Q: What does ωB97M-V/SMD//B3LYP-D4 with no outer waters give for the aqueous conversion of [Ce(C3H2O4)2(H2O)4] (square antiprismatic, singlet, ligand bound by 4 carboxyl O) to [Ce(C3H2O4)2(H2O)3] (capped trigonal prismatic, singlet, ligand bound by 4 carboxyl O) (balanced by liquid water; ligand, in any protonation state: malonate) (remark: not checked against measurements)?
A: The standard Gibbs free energy change at 25 °C is 8.4 kJ mol⁻¹.

Q: What does PBE0-D3(BJ)/SMD//B3LYP-D4 with no outer waters give for the aqueous conversion of [Ni(C3H4N2)3(H2O)3]²⁺ (octahedral, triplet, ligand bound by 3 ring N, protonated at ring N ×3) to [Ni(C3H4N2)3(H2O)2]²⁺ (square pyramidal, triplet, ligand bound by 3 ring N, protonated at ring N ×3) (balanced by liquid water; ligand, in any protonation state: imidazole) (remark: not checked against measurements)?
A: The standard Gibbs free energy change at 25 °C is 8.8 kJ mol⁻¹.

Q: What does r²SCAN-D4/SMD//B3LYP-D4 with no outer waters give for the aqueous conversion of [Y(NH2O)(H2O)6]²⁺ (distorted dodecahedral, singlet, ligand bound by 1 O on N and 1 amine N) to [Y(NH2OH)(OH)(H2O)6]²⁺ (dodecahedral, singlet, ligand bound by 1 O on N, protonated at amine N) (balanced by liquid water; ligand, in any protonation state: hydroxylamine) (remark: not checked against measurements)?
A: The standard Gibbs free energy change at 25 °C is 2.7 kJ mol⁻¹.

Task: estimate the ωB97M-V/SMD//B3LYP-D4 with no outer waters result for the aqueous conversion of [Ce(C2H4NO2)(H2O)6]²⁺ (dodecahedral, doublet, ligand bound by 1 O on N and 1 carbonyl O, protonated at amide N) to [Ce(C2H4NO2)(H2O)7]²⁺ (capped square antiprismatic, doublet, ligand bound by 1 O on N and 1 carbonyl O, protonated at amide N) (balanced by liquid water; ligand, in any protonation state: acetohydroxamate) (remark: not checked against measurements).
Answer: standard Gibbs free energy change at 25 °C -3.1 kJ mol⁻¹

Q: What does ωB97M-V/SMD//B3LYP-D4 with no outer waters give for the aqueous conversion of [Pb(C2H3N3)2(H2O)3]²⁺ (roughly square pyramidal, singlet, ligand bound by 2 ring N, protonated at ring N ×2) to [Pb(C2H3N3)2(H2O)2]²⁺ (seesaw, singlet, ligand bound by 2 ring N, protonated at ring N ×2) (balanced by liquid water; ligand, in any protonation state: 1,2,4-triazole) (remark: not checked against measurements)?
A: The standard Gibbs free energy change at 25 °C is -3.0 kJ mol⁻¹.

Q: What does r²SCAN-D4/SMD//B3LYP-D4 with no outer waters give for the aqueous conversion of [AsO2(H3SiO4)2]⁻ (tetrahedral, singlet, ligand bound by 2 O, protonated at O ×6) to [AsO(H3SiO4)2(OH)2]⁻ (trigonal bipyramidal, singlet, ligand bound by 2 O, protonated at O ×6) (balanced by liquid water; ligand, in any protonation state: silicate) (remark: not checked against measurements)?
A: The standard Gibbs free energy change at 25 °C is 22.7 kJ mol⁻¹.

Q: What does ωB97M-V/SMD//B3LYP-D4 with 12 explicit outer waters and a learned potential's vibrations give for the aqueous conversion of [Hf(C7H5O2)(OH)3(H2O)2] (pentagonal bipyramidal, singlet, ligand bound by 2 carboxyl O) to [Hf(C7H5O2)(OH)3(H2O)3] (capped octahedral, singlet, ligand bound by 1 carboxyl O) (balanced by liquid water; ligand, in any protonation state: benzoate) (remark: not checked against measurements; unsure by about 10 kJ/mol)?
A: The standard Gibbs free energy change at 25 °C is 13.0 kJ mol⁻¹.

Task: estimate the ωB97M-V/SMD//B3LYP-D4 with 12 explicit outer waters and a learned potential's vibrations result for the aqueous conversion of [Bi(NH2OH)(OH)(H2O)5]²⁺ (capped octahedral, singlet, ligand bound by 1 amine N, protonated at O on N) to [Bi(NH2OH)(OH)(H2O)4]²⁺ (octahedral, singlet, ligand bound by 1 O on N, protonated at amine N) (balanced by liquid water; ligand, in any protonation state: hydroxylamine) (remark: not checked against measurements; unsure by about 10 kJ/mol).
Answer: standard Gibbs free energy change at 25 °C 2.0 kJ mol⁻¹